the reaction AlHF* → AlH* + F* on Ru(0001)
functional: r²SCAN+rVV10//rev-vdW-DF2
remark: the same calculation in rev-vdW-DF2 missed its lab check
activation energy (E_a) relative to the adsorbed reactant state: 2.08 eV